rhombohedral AlBiO₃ in R3c
functional: GGA-PBEsol
static permittivity: 54.0
measured: static permittivity 94.2 (rhombohedral, ceramic, 298 K)

Ga₄ScLa in P6/mmm
functional: SevenNet-0 (machine-learned potential)
remark: without LO-TO splitting
top optical phonon: 188 cm⁻¹